Computed values

Crystal  Symmetry  Case  Functional  Work function [eV]
InTi$_{4}$SbN$_{2}$(11-20)  P-6m2, No. 187  7.9-Å-thick slab  r²SCAN+D3(BJ)-ATM  3.72
CoY$_{3}$Te(0 1 0)  P2$_{1}$/m, No. 11  5.8-Å-thick slab  HISS+SOC  2.79